{"formula": "Zr2PdAl3", "sg": "#166", "case": "vanadium-on-Zr substitution, substitution level 1/8", "xc": "MS-PBEl", "remark": "doubtful: it includes the strain energy of another functional's geometry", "substitution energy E_sub [eV]": 0.8}
{"formula": "TaNbAsP", "sg": "#8", "case": "(010) surface, 6.7 Å thick", "xc": "r²SCAN", "surface formation energy [J m⁻²]": 2.5}
{"formula": "CuAs7PS7Br", "sg": "#14", "case": "Se-on-Br substitution, substitution level 1/4", "xc": "optB88-vdW", "remark": "doubtful: it includes the strain energy of another functional's geometry", "substitution energy E_sub [eV]": 1.9}
{"formula": "TiMnIrSn", "sg": "#216", "xc": "PBEsol", "bulk modulus B [GPa]": 221}
{"formula": "MoCrC2", "sg": "P-3m1", "case": "neutral Cr vacancy (site 2 of 2), 32-atom cell", "xc": "PBEsol", "near-Fermi-level density of states (DOS, window half-width ≈ 0.4 eV) [states/eV per atom]": 0.506}
{"formula": "CdZn2HgSTe3", "sg": "#38", "xc": "PBEsol", "mean nearest-neighbour (NN) distance of zinc for a coordination number of 4 [Å]": 2.574}
{"formula": "Y2LuAlN", "sg": "#123", "xc": "PBEsol", "average volume per atom [A^3/atom]": 20}
{"formula": "La2NiPtO6", "sg": "#12", "case": "Ga-on-Ni substitution, substitution level 1/4", "xc": "r2SCAN+rVV10", "remark": "not the ground state; doubtful: the moment doesn't fit the electron count, so bands are partly filled on this k-mesh", "total spin moment m_s of the cell [Bohr magnetons]": 5.149, "largest on-site spin moment [Bohr magnetons]": 1.545}
{"formula": "chalcopyrite CdSnAs2", "sg": "#122", "case": "In-on-Sn substitution, substitution level 1/8", "xc": "HISS", "remark": "doubtful", "total spin moment m_s of the cell [Bohr magnetons]": 0.250, "largest on-site spin moment [Bohr magnetons]": 0.027}
{"formula": "Sr2HgPBi", "sg": "#2", "case": "Sn-on-Bi substitution, substitution level 1/6", "xc": "rev-vdW-DF2", "remark": "doubtful: it includes the strain energy of another functional's geometry", "substitution energy E_sub [eV]": 0.4}
{"formula": "Mg4Rh3Ni", "sg": "#166", "case": "neutral antisite Rh on the Ni sublattice, 32-atom supercell, elemental reference states", "xc": "r²SCAN", "ΔE_f [eV]": -0.5}
{"formula": "CaZnGa3", "sg": "I-4m2", "case": "(100) surface, 4.2 Å film", "xc": "HSE06", "theoretical band gap E_g [eV]": 0.0}
{"formula": "SnSi3CGe3", "sg": "#160", "xc": "r²SCAN", "near-Fermi-level density of states (DOS, window half-width ≈ 0.2 eV) [states/eV per atom]": 0.025}
{"formula": "Cu2BiInSe4", "sg": "#121", "case": "Cd-on-Bi substitution, substitution level 1/4", "xc": "r2SCAN+D3(BJ)", "theoretical largest energy gap near the Fermi level [eV]": 0.829, "theoretical energy gap between occupied and unoccupied states [eV]": 0.000}
{"formula": "GaAl3P2As2", "sg": "#35", "case": "neutral antisite P on the As sublattice, calculated in a cell of 32 atoms", "xc": "rev-vdW-DF2", "theoretical largest energy gap near the Fermi level [eV]": 1.353, "theoretical energy gap between occupied and unoccupied states [eV]": 1.353}
{"formula": "FrLuS2", "sg": "#194", "case": "(11-20) surface, 7.9 Å thick", "xc": "HSE06", "IP [eV]": 4.6}
{"formula": "MoOCl3", "sg": "C2", "xc": "r²SCAN", "remark": "doubtful: the result may have an error that comes from the set-up or the analysis", "largest on-site spin moment [Bohr magnetons]": 0.466}
{"formula": "In2Ga3AlAs6", "sg": "#25", "case": "Sn-on-As substitution (site 4 of 4), substitution level 1/12", "xc": "r²SCAN", "substitution energy E_sub [eV]": 1.6}
{"formula": "Y2Cu2Ga", "sg": "C2/c", "xc": "r2SCAN+rVV10", "near-Fermi-level density of states (DOS, window half-width ≈ 0.2 eV) [states/eV per atom]": 0.558}
{"formula": "HfPd2Sn", "case": "(110) film, about 9 Å thick", "xc": "r²SCAN", "E_vac − E_F [eV]": 4.3}
{"formula": "CaRuGa2", "sg": "Pnma", "case": "(100) surface, 11.0 Å film", "xc": "r²SCAN", "E_vac − E_F [eV]": 4.1}
{"formula": "Ba4GaO", "sg": "#31", "case": "(100) surface, 10.6 Å thick", "xc": "LDA", "remark": "doubtful: it includes the strain energy of another functional's geometry", "surface formation energy [J m⁻²]": 0.3}
{"formula": "LaAg2Al2", "sg": "Fmmm", "xc": "r²SCAN", "near-Fermi-level density of states (DOS, window half-width ≈ 0.4 eV) [states/eV per atom]": 0.533}
{"formula": "Pd2InS3", "sg": "#164", "case": "Sn-on-In substitution, substitution level 1/6", "xc": "SevenNet-l3i5 (machine-learned potential)", "substitution energy E_sub [eV]": 0.1}
{"formula": "Ca2Co4Ge3P", "sg": "#99", "case": "Ni-on-Co substitution (next to 2 Ge and 2 P), 12.5% Ni-doped", "xc": "r²SCAN", "unit-cell edge length a [Å]": 3.927, "unit cell dimension c [Å]": 10.08, "average distance from the dopant site to its 4 nearest neighbors [Å]": 2.307, "change in cell volume per atom [%]": 0.272}
{"formula": "Ti2PtNi2", "sg": "#127", "xc": "r²SCAN", "near-Fermi-level density of states (DOS, window half-width ≈ 0.2 eV) [states/eV per atom]": 0.583}
{"formula": "AuCu3-type LaSn3", "case": "neutral Sn monovacancy, Sn-rich environment, 32 atoms per supercell", "xc": "PBEsol", "ΔE_f [eV]": 0.9}
{"formula": "VNi4Al", "sg": "#12", "xc": "PBEsol+DMFT", "maximum dynamically screened moment of a d shell in the paramagnetic state [Bohr magnetons]": 0.311, "largest instantaneous d-shell magnetic moment [Bohr magnetons]": 1.908, "mass enhancement m*/m": 1.419}
{"formula": "Ba5Mg", "sg": "#123", "case": "(110) surface, 6.1 Å thick", "xc": "AM05", "E_vac − E_F [eV]": 0.6}
{"formula": "PdP3", "sg": "Im-3", "case": "Se substituting for P, 1 in 24", "xc": "r2SCAN+D3(BJ)-ATM+SOC", "near-Fermi-level density of states (DOS, window half-width ≈ 0.4 eV) [states/eV per atom]": 0.373}
{"formula": "TiSi", "sg": "#63", "case": "(010) surface, 9.3 Å thick", "xc": "HSE12s", "E_vac − E_F [eV]": 3.5}
{"formula": "ZrMoN2", "sg": "#187", "case": "neutral N monovacancy (next to 2 Mo and 3 Zr), calculated in a cell of 32 atoms", "xc": "PBEsol", "near-Fermi-level density of states (DOS, window half-width ≈ 0.4 eV) [states/eV per atom]": 0.426}